{"compound": "zinc-blende SiC", "system": "pair made of aluminum substituting for silicon and boron substituting for silicon (Al_Si–B_Si), 3C polytype, charge state -1, point group Cs", "method": "RPBE at r²SCAN's lattice", "average B–C bond length over 3 bonds to the defect B [angstrom]": 1.718}